Computed values

Si(100)-2×1 saturated with one OH and one H per dimer (OH groups aligned on one side of the row), cell's unreacted O-H bonds (3, held in place) around the step O-H* + SiMe3(NMe2) → O-SiMe3* + HNMe2, cell area 1.2 nm² by PBEsol Born charges (remark: not checked against measurements; rough, from few k-points) -> total infrared stretching intensity before the reaction step, polarised perpendicular to the surface 52 km/mol